Computed values

formula & system & functional & remark & ¹⁷O QCC (C_Q) [MHz] \\
\hline
a-InGaZnO$_{4}$ & O atom (bonded to 1 In and 2 Ga at 1.84 to 2.12 Å), pristine, quenched model 3 & LAK on r2SCAN geometries & such values missed their lab check; a learned potential made the glass & 5.04 \\